Calculated properties

compound & symmetry & functional & result \\
\hline
monoclinic CePuBr$_{5}$ & P2$_{1}$/m, No. 11 & r2SCAN+rVV10 & volume per atom 31.5 A^3/atom \\
ErWO4Br & P-1 & r²SCAN & n(Br 4p) per atom summed over filled states 5.5; band center ε_4p − E$_{VBM}$ of occupied Br states -1.30 eV \\
CaGaSn2 & I4/mmm & r²SCAN & ρλ along the worst axis 12.6 ×10⁻¹⁶ Ω m² \\
monoclinic Na$_{3}$Cr$_{2}$PaTe$_{6}$ & C2/m, No. 12 & r2SCAN+rVV10 & DOS(E$_{F}$) (with SOC) 0.33 per eV per atom \\
rhombohedral CoBO$_{3}$ & R$\bar{3}$c, No. 167 & r2SCAN+U & volume per atom 7.8 A^3/atom \\
hexagonal Ir$_{7}$Sn$_{4}$B$_{3}$ & P6$_{3}$/m, No. 176 & r²SCAN & imaginary part of the interband dielectric function at 3 eV 13; imaginary part of the interband dielectric function at 5 eV 13 \\
rhombohedral Tl$_{2}$CaSnCl$_{6}$ & R3, No. 146 & r2SCAN+rVV10 & formation energy per atom -1.66 eV per atom \\
Heusler ScPd2Al & Fm-3m & r²SCAN & D(E$_{F}$) 0.46 per eV per atom \\